AlZn2AgLa4(10-10) (space group R-3m), 7.6 Å film by mBEEF (remark: doubtful: it includes the strain energy of another functional's geometry) → surface energy per unit area 0.88 J m⁻²
YScInN3 (space group Pmmn), Pb substituting for In, 1 in 8 by SCAN+rVV10 (remark: doubtful: it includes the strain energy of another functional's geometry) → substitution energy E_sub 2.51 eV